DFT results

HSE predicts that C on O's site next to Y on Hf's site in monoclinic HfO2 (P21/c) (charge +2, spin 1/2, on the O site with 3 Hf at a mean 2.08 Å, about C1 symmetry, nucleus: O with 4 Hf at 2.12 to 2.28 Å, 2.56 Å from the atom with the most spin) has a l = 1 component of the spin population in the atom's PAW sphere of 0.010 electrons.